{"compound": "CrHf₄NbN₆", "space_group": "P3̄m1, No. 164", "system": "+2.4% strain applied along the [0001] axis", "method": "DFT-PBEsol", "net spin moment [μ_B/atom]": 0.16}